Simulation summary

MgCd2AsClI2 [Pm], on the lattice of MgZn2AsClI2 | DFT (r2SCAN) | mean nearest-neighbour distance: 2.559 Å | average distance from the Cd site to its first coordination shell: 2.651 Å